Calculated properties

Calculations on dissociative electron capture by gaseous AlCl₃(C₂H₄) to form the AlCl₃⁻ anion and neutral C₂H₄ with r2SCAN-D4//ωB97X-D3(BJ) (remark: not checked against measurements) yield a thermochemical onset at 0 K of -0.89 eV.
With a mean-field microkinetic model on optB88-vdW//rev-vdW-DF2 (worse than guessing on published processes), we obtain for thermal ALD Ru on Ru(101̄5), pulse sequence Ru(Cp)2 → CH₃OH (doses: 10 Pa for 2 s then 100 Pa for 10 s, with 5 s purges) (remark: this model missed its lab check; every site acts as a step edge in the model; the precursor already loosens a ligand as it lands; the model has no sink for the precursor's carbon, so any that stays limits growth; no growth of Ru, with solid C favoured; that may be false, as this functional puts deposition too far uphill) a net number of Ru atoms deposited per unit area per cycle at 100 °C of 0.00 atoms/nm², a net number of Ru atoms deposited per unit area per cycle at 200 °C of 0.00 atoms/nm², a net number of Ru atoms deposited per unit area per cycle at 300 °C of 0.00 atoms/nm² and a net number of Ru atoms deposited per unit area per cycle at 400 °C of 0.00 atoms/nm².
Calculations on the gas-phase ligand exchange Nb((CH3)3CN)(N(CH3)2)3 + SiH2Cl2 → Nb((CH3)3CN)(N(CH3)2)2Cl + SiH2ClN(CH3)2 with PW6B95-D3(BJ)//ωB97X-D3(BJ) (remark: not checked against measurements) yield a ΔH‡ (298 K, singlet path, vs. separated reactants) of -8.6 kJ mol⁻¹.
With ωB97M-V//ωB97X-D3(BJ), we obtain for O-atom loss on electron ionization of gaseous VO₂Cl (products: VOCl⁺ + O + 2 e⁻) (remark: not checked against measurements; unsure, as CCSD(T) disagrees) a thermochemical onset at 0 K of 13.85 eV.
Calculations on the reaction O-H* + MoCl5 → O-MoCl4* + HCl at a full inhibitor layer of phenylphosphonic acid (bound by PhPO3H2 + OH* → PC6H6O3* + H2O; 3.4 per nm²), less one molecule per cell, on a-SiO₂ with an OH site density of 4.1 sites/nm² (A = 1.45 nm² per cell) with r2SCAN+rVV10 (remark: not checked against measurements; one patch of a glass that a learned potential made; the slab has a lower form) yield a ΔE_rxn (separated reactants → separated products) of 0.06 eV.
With r2SCAN+rVV10, we obtain for a free-standing (110) slab of tetragonal (P42/nmc) HfO₂ with 7 cation layers (indices defined for lattice constants 3.6, 3.6, 5.2 Å, nothing adsorbed, not allowed to lower its symmetry) (remark: this method missed its lab check; keeps its phase only while its symmetry is held) a relative change in interlayer spacing from the bulk value for cation layers 1 and 2 (layer 1 at the surface, mean of the two faces) of 2.6 %, a relative change in interlayer spacing from the bulk value for cation layers 2 and 3 (layer 1 at the surface, mean of the two faces) of 1.3 % and a relative change in interlayer spacing from the bulk value for cation layers 3 and 4 (layer 1 at the surface, mean of the two faces) of 0.6 %.
Calculations on the third intermediate in the aqueous cleavage of the Si-O bond of SiF3-OH by OH⁻ (3 further explicit waters, etchant at 1 mol/L, associative path; at this point: adduct) with B3LYP-D4/C-PCM yield a silicon–oxygen separation along the bond to the leaving group of 2.039 Å.
Calculations on polar orthorhombic (Pca21) ZrO2 with Gd on 6.25% of the cation sites and compensating vacancies on 1.56% of the O sites (clamped to the polar phase's (001) plane at +2% biaxial strain, in its own lowest orientation, one quasi-random Zr30Gd2O63 cell) with r2SCAN+rVV10 yield a mean Bader net atomic charge on gadolinium of 2.22 e, a mean Bader net atomic charge on zirconium of 2.69 e and a mean Bader net atomic charge on oxygen of -1.35 e.
With ωB97M-V//ωB97X-D3(BJ), we obtain for dissociative ionization of gaseous IrH₂F into IrHF + H⁺ + 2 e⁻ by electron impact (remark: not checked against measurements; a ground state's spin is unsure) a thermochemical onset at 0 K of 16.54 eV.
Calculations on the aqueous cleavage of the Si-N bond of Si(NHSiH3)2(NH2)-NH2 (a cluster model of silicon nitride) by water (helped by H3PO4) (3 further explicit waters, etchant at 1 mol/L, associative path) with ωB97M-V/SMD//B3LYP-D4 (remark: this method missed its lab check; the change with temperature is unreliable; ωB97M-V's Si-N barriers are far below those from measured etch rates) yield a Gibbs energy of activation at 80 °C taken as the largest increase from the reactants or any preceding minimum on or off the reaction path of 71.5 kJ mol⁻¹, a log10(k_Eyring/s⁻¹) per bond at 80 °C with 1 mol/L etchant of 2.3, a Gibbs energy of activation at 160 °C taken as the largest increase from the reactants or any preceding minimum on or off the reaction path of 70.6 kJ mol⁻¹ and a log10(k_Eyring/s⁻¹) per bond at 160 °C with 1 mol/L etchant of 4.4.
Calculations on the reaction [B(OH)F₂–F]⁻(aq) + H2O (B–F bond scission) (3 further explicit waters, in pure water, dissociative path) with ωB97M-V/C-PCM//B3LYP-D4 (remark: this method missed its lab check; no saddle was found, so a constrained structure stands in for it; in ωB97M-V/SMD it lies below a neighboring minimum, so is no barrier from that side) yield a ΔG_TS2 (B-O bond forming + H transfer, T = 25 °C, relative to the free reactants) of 82.0 kJ mol⁻¹.
With r2SCAN+rVV10//rev-vdW-DF2, we obtain for the dissociation of adsorbed BH₃ into adsorbed BH₂ and H on O-precovered Mo(110) (8.0 O atoms per nm²) (in-plane cell area 1.12 nm²) (remark: the same calculation in rev-vdW-DF2 missed its lab check on clean surfaces' barriers; the layer rearranges into a higher form than its reference, and a lower one may exist) an activation energy from the adsorbed reactant of 0.26 eV.